First-principles data

According to PET-MAD-S 1.6 (machine-learned potential), CsCdSb (P4/nmm) has an isotropic shear modulus μ (Hill approximation) of 11.07 GPa, a Young's modulus E in the Hill approximation of 27.89 GPa, a c11 of 40.61 GPa, a c12 of 9.36 GPa, a c13 of 11.47 GPa and a c33 of 29.50 GPa.
According to r²SCAN, PtAl3 (Pm-3m) has a density of states N(E) averaged over approximately EF ± 0.2 eV of 0.424 states/eV per atom, a mean Fermi speed of 6.829 10⁵ m/s, an unscreened plasma energy averaged over polarisation directions of 7.443 eV and a direction-averaged ρλ of 8.252 10⁻¹⁶ Ω m².